Within harmonic transition-state theory on optB88-vdW//rev-vdW-DF2, CH3C(O)NC* → CH3CO* + CN* on Ru(0001) (remark: the same calculation in rev-vdW-DF2 missed its lab check on barriers) is found to have a log10(kf/s⁻¹) at 200 °C of 2.8, a log10(kf/s⁻¹) at 300 °C of 4.5, a log10(kf/s⁻¹) at 400 °C of 5.8 and a log10 kb (s⁻¹ per site, unit coverages) at 300 °C of 3.7.